[r2SCAN+rVV10] non-crystalline HfO₂ carrying 6.7 fluorine atoms per nm² of surface, Zr atom (bonded to 4 Cl, and to 2 F of the surface) of intact adsorbed ZrCl4, θ = 0.84 nm⁻² (remark: one small patch, and a learned potential made the glass; the surface is metastable, as it has a lower form; a bond of the surface opens): smallest bonded Zr–Cl distance = 2.33 Å, longest Zr–Cl bond = 2.60 Å, shortest Zr–F bond length to the surface = 2.07 Å, length of the longest bond from zirconium to surface fluorine = 2.12 Å, vertical position with respect to the top non-H surface atom prior to adsorption = -0.2 Å